Q: What does ωB97M-V/SMD//B3LYP-D4 with no outer waters give for Cr(C2H3N3)2(H2O)4³⁺ (aq) (octahedral, quartet, ligand bound by 2 ring N, protonated at ring N ×2; ligand, in any protonation state: 1,2,4-triazole)?
A: The IAO-derived charge on the chromium atom is 1.53 e, the mean intrinsic atomic orbital charge per 1,2,4-triazole ligand is 0.35 e, the average intrinsic atomic orbital (IAO) charge per coordinated water molecule is 0.19 e, the IAO partial charge of the most positively charged hydrogen atom is 0.452 e and the spin density condensed to the chromium atom is 2.99.

Q: What does HSE06 on r²SCAN geometries give for an O atom (bonded to 3 In and 1 Zn; 3.43 Å from the defect) at an O vacancy (charge 0; the missing O was bonded to 4 In; nearest metals In at 1.7 Å, In at 2.1 Å, In at 2.1 Å, In at 2.3 Å and Ga at 3.3 Å) in amorphous oxide with a metal composition of In:Ga:Zn = 3:2:1 (remark: such values missed their lab check; a learned potential made the glass)?
A: The electric quadrupole coupling constant C_Q of the O-17 nucleus is 1.18 MHz.

Task: estimate the HSE06 hybrid DFT result for substitutional C on the Ba site (C_Ba) in tetragonal barium titanate (remark: the perfect host is probably unstable at 0 K; the host's gap is unsure).
Answer: (2+/0) level's depth below the conduction band minimum 0.00 eV

Task: estimate the HISS result for C on O's site near the interface of amorphous Al2O3 on amorphous InGaZnO4 (1.2 Å into the amorphous InGaZnO4 from interface 1) (remark: one site in one model; shallow levels aren't counted; includes a wider rearrangement of the stack; its depth differs with its charge).
Answer: stable charge state at the VBM of amorphous InGaZnO4 6 e and defect charge state with the Fermi level at the conduction band edge of amorphous InGaZnO4 4 e

Task: estimate the rev-vdW-DF2//r²SCAN+rVV10 result for the etch step (*O)2SiF2 + HF(g) + HF(g) → (*O)SiF3 + *OH + HF(g) (HF breaking the Si-O back bond, with a second HF as the proton's relay; once the site has reacted with 2 HF) on dehydroxylated α-quartz SiO2(0001) with siloxane bridges (1.44 nm² cell) (remark: r2SCAN+rVV10 missed its lab check on barriers).
Answer: E_a (from the adsorbed state) 0.75 eV, transition-state energy relative to the separated reactants 0.02 eV and E(TS) − E(adsorbed products) 0.67 eV

Q: What does HSE06 hybrid DFT give for the Zn–H complex (Zn_Al–H_i) in wurtzite aluminum nitride (net spin 1 μB at charge +1 and 0 μB at charge 0)?
A: The generalized coordinate change ΔQ, charge states +1/0 is 1.28 amu^½ Å and the largest shift in atomic position between the relaxed +1 and 0 charge states is 0.12 angstrom.

Task: estimate the r²SCAN+rVV10//rev-vdW-DF2 result for the bond-breaking step RhH(CO)4* → Rh(CO)4* + hydrogen adatom on rhodium (111) with a preadsorbed CO density of 6.0 nm⁻² (1.01 nm² cell) (remark: the same calculation in rev-vdW-DF2 missed its lab check on clean surfaces' barriers; a ligand is bound by another atom than usual; an adsorbed state may be short-lived; it may split as it lands; the layer rearranges into a higher form than its reference, and a lower one may exist; the slab's lower magnetic state isn't used).
Answer: barrier height from the adsorbed reactant to the transition state 0.19 eV

Q: What does r²SCAN-D4/SMD//B3LYP-D4 give for aqueous-phase Al–O bond scission by HF2⁻ in the aluminum silicate model cluster [Al(OH)3-OSi(OH)3]⁻ (3 further explicit waters, etchant at 1 mol/L, an alternative to the lowest path found, a path on which the metal first binds the new group) (remark: this method missed its lab check; continuum solvation is poor at so high a charge; the metal has fewer neighbors than in many solids, so may react far more easily than its film; the metal may hold too few waters; ωB97M-V's barriers on metals are below measured ones; forms with a further bridge, which can be much lower, were left out)?
A: The Δ‡G at 25 °C (greatest increase from the reactants or any preceding local minimum) is 42.6 kJ/mol.